Simulation summary

Calculations on a sheet of ordered BiSbSe₁.₇₅S₀.₂₅Te with r²SCAN (remark: doubtful: the cell and its end members may not have kept one structure) yield a ΔE_mix vs. isostructural 2D BiSbSe₂Te and 2D BiSbS₂Te of 0.675 meV per atom.